Computed values

When the band of the bend of OH bonded to Si (mixed with the Si-O stretch of OH bonded to Si; motion of the slab's own bonds; the lower in wavenumber of 2 such; one mode per cell) at the reacting site before the step O-SiMe3* + [AlMe2(OiPr)]2 → O-Al2Me3(OiPr)2* + SiMe4 (earlier: SiMe3(NMe2) binds at O-H and loses NMe2 as HNMe2) on hydroxylated (101) face of α-cristobalite SiO2 with 4.9 OH nm⁻² present as single silanols (supercell cross-section 1.6 nm²) is calculated with r²SCAN+rVV10, the share of the assigned vibration in the band is 38 %.